When Mn6GeSi (space group P4/mmm) is calculated with DFT (r2SCAN), the maximum atomic magnetic moment μ_max is 3.55 μB, the volume magnetization μ_0M is 0.26 T, the absolute spin polarisation at the Fermi level is 70 % and the ferromagnetic stabilization energy relative to the lowest competing magnetic order is -193 meV per magnetic atom.

We ran DFT (r2SCAN) on the zincblende BeO(110) surface and found that its ionization potential (IP) is 7.55 eV.

We ran DFT (r2SCAN) on ScZrMn3Ga (space group P6_3mc) and found that its average volume per atom is 16.9 A^3/atom.

When SrCaMnTiO6 (space group Pc) is calculated with DFT (r2SCAN), the density is 4.90 g/cm^3 and the cohesive energy is 5.90 eV/atom.

We ran DFT (r2SCAN) on the V5O6(1-10) surface (space group P-1) and found that its surface energy per unit area is 1.27 J/m2.

We ran DFT (r2SCAN) on HoNiPb5 (space group Cmcm) and found that its density is 11.40 g/cm^3, its energy relative to competing phases is 51 meV atom⁻¹ and its D(E_F) is 0.56 per eV per atom.

We ran DFT (r2SCAN) on Li3CoH6 (space group C2/m) and found that its average H2 desorption energy for complete release is 1.30 eV per molecule and its total releasable H2 content by weight is 7.05 %.

When Ba3Ni2O5 (space group Cmce) is calculated with r2SCAN+U, the maximum atomic magnetic moment μ_max is 1.46 μB, the volume magnetization μ_0M is 0.00 T and the ferromagnetic stabilization energy relative to the lowest competing magnetic order is -161 meV per magnetic atom.

We ran DFT (r2SCAN) on TcMn2Fe (space group Pmmm) and found that its net magnetic moment μ is 0.72 μB/atom.

We ran DFT (r2SCAN) on Ni14Mn3Fe6Si7O40 (space group Cm) and found that its average volume per atom is 9.7 A^3/atom.

When PtInSi2 (space group Cmce) is calculated with DFT (r2SCAN), the formation energy is -0.30 eV/atom.

When Bi2As (space group C2/m) is calculated with r2SCAN+rVV10, the net magnetic moment μ is 0.00 μB/atom.